First-principles data

ordered In0.75Al1.25O3 [Ia-3d] / DFT (r2SCAN) / vibrational free energy F_vib at T = 50 K: 79 meV per atom / vibrational free energy F_vib at T = 100 K: 78 meV per atom / vibrational free energy F_vib at T = 200 K: 72 meV per atom / vibrational free energy F_vib at T = 298 K: 58 meV per atom / vibrational free energy F_vib at T = 600 K: -15 meV per atom / vibrational free energy F_vib at T = 1000 K: -166 meV per atom
sodium octafluoroprotactinate [I4/mmm] / DFT (r2SCAN) / vibrational free energy F_vib at T = 50 K: 45 meV per atom / vibrational free energy F_vib at T = 100 K: 43 meV per atom / vibrational free energy F_vib at T = 200 K: 29 meV per atom / vibrational free energy F_vib at T = 298 K: 6 meV per atom / vibrational free energy F_vib at T = 600 K: -104 meV per atom / vibrational free energy F_vib at T = 1000 K: -308 meV per atom
Fe3(BO3)2 [Pnnm] / r2SCAN+U / vibrational free energy F_vib at T = 50 K: 89 meV per atom / vibrational free energy F_vib at T = 100 K: 88 meV per atom / vibrational free energy F_vib at T = 200 K: 81 meV per atom / vibrational free energy F_vib at T = 298 K: 67 meV per atom / vibrational free energy F_vib at T = 600 K: -7 meV per atom / vibrational free energy F_vib at T = 1000 K: -157 meV per atom
calcite-type nickel(II) carbonate / r2SCAN+U / vibrational free energy F_vib at T = 50 K: 109 meV per atom / vibrational free energy F_vib at T = 100 K: 108 meV per atom / vibrational free energy F_vib at T = 200 K: 103 meV per atom / vibrational free energy F_vib at T = 298 K: 92 meV per atom / vibrational free energy F_vib at T = 600 K: 28 meV per atom / vibrational free energy F_vib at T = 1000 K: -105 meV per atom
K3Pb2PaS6 (potassium lead protactinium sulfide) [C2/m] / r2SCAN+rVV10 / vibrational free energy F_vib at T = 50 K: 27 meV per atom / vibrational free energy F_vib at T = 100 K: 22 meV per atom / vibrational free energy F_vib at T = 200 K: -1 meV per atom / vibrational free energy F_vib at T = 298 K: -35 meV per atom / vibrational free energy F_vib at T = 600 K: -182 meV per atom / vibrational free energy F_vib at T = 1000 K: -437 meV per atom
TaPd2 [Immm] / DFT (r2SCAN) / vibrational free energy F_vib at T = 50 K: 25 meV per atom / vibrational free energy F_vib at T = 100 K: 21 meV per atom / vibrational free energy F_vib at T = 200 K: 0.0 meV per atom / vibrational free energy F_vib at T = 298 K: -33 meV per atom / vibrational free energy F_vib at T = 600 K: -178 meV per atom / vibrational free energy F_vib at T = 1000 K: -429 meV per atom
YRhF6 [R-3] / DFT (r2SCAN) / vibrational free energy F_vib at T = 50 K: 52 meV per atom / vibrational free energy F_vib at T = 100 K: 50 meV per atom / vibrational free energy F_vib at T = 200 K: 37 meV per atom / vibrational free energy F_vib at T = 298 K: 15 meV per atom / vibrational free energy F_vib at T = 600 K: -90 meV per atom / vibrational free energy F_vib at T = 1000 K: -286 meV per atom
Zr2RuPdSb2 [I-42d] / DFT (r2SCAN) / vibrational free energy F_vib at T = 50 K: 30 meV per atom / vibrational free energy F_vib at T = 100 K: 26 meV per atom / vibrational free energy F_vib at T = 200 K: 8 meV per atom / vibrational free energy F_vib at T = 298 K: -21 meV per atom / vibrational free energy F_vib at T = 600 K: -154 meV per atom / vibrational free energy F_vib at T = 1000 K: -391 meV per atom
Zr2TaC2 (zirconium tantalum carbide) [C2/c] / DFT (r2SCAN) / vibrational free energy F_vib at T = 50 K: 62 meV per atom / vibrational free energy F_vib at T = 100 K: 61 meV per atom / vibrational free energy F_vib at T = 200 K: 50 meV per atom / vibrational free energy F_vib at T = 298 K: 32 meV per atom / vibrational free energy F_vib at T = 600 K: -59 meV per atom / vibrational free energy F_vib at T = 1000 K: -237 meV per atom
Ba2NiIrO6 [Fm-3m] / r2SCAN+U / vibrational free energy F_vib at T = 50 K: 55 meV per atom / vibrational free energy F_vib at T = 100 K: 53 meV per atom / vibrational free energy F_vib at T = 200 K: 42 meV per atom / vibrational free energy F_vib at T = 298 K: 22 meV per atom / vibrational free energy F_vib at T = 600 K: -78 meV per atom / vibrational free energy F_vib at T = 1000 K: -267 meV per atom
ZnTeO4 [P2/c] / DFT (r2SCAN) / vibrational free energy F_vib at T = 50 K: 71 meV per atom / vibrational free energy F_vib at T = 100 K: 69 meV per atom / vibrational free energy F_vib at T = 200 K: 61 meV per atom / vibrational free energy F_vib at T = 298 K: 46 meV per atom / vibrational free energy F_vib at T = 600 K: -36 meV per atom / vibrational free energy F_vib at T = 1000 K: -200 meV per atom
Fe2TiSi [Fm-3m] / DFT (r2SCAN) / vibrational free energy F_vib at T = 50 K: 55 meV per atom / vibrational free energy F_vib at T = 100 K: 55 meV per atom / vibrational free energy F_vib at T = 200 K: 48 meV per atom / vibrational free energy F_vib at T = 298 K: 32 meV per atom / vibrational free energy F_vib at T = 600 K: -54 meV per atom / vibrational free energy F_vib at T = 1000 K: -226 meV per atom